GeSi3C3Sn (R3m); LDA; mean atomic volume 13.8 Å^3/atom
Cu2HgSnS4 (I-42m); N12; mean atomic volume 21.0 Å^3/atom
ordered W1.5Mo0.5Rh (Fmm2); PET-MAD-S 1.6 (machine-learned potential); mean atomic volume 15.8 Å^3/atom
HfVSi2O7 (C2), P = 1.5 GPa; PET-OMat-S (machine-learned potential); mean atomic volume 11.9 Å^3/atom